DFT results

cubic Mo3Ti (Fm-3m) / WC (remark: doubtful: it includes the strain energy of another functional's geometry) / mixing energy relative to Mo and Ti in the Im-3m structure -153.8 meV/atom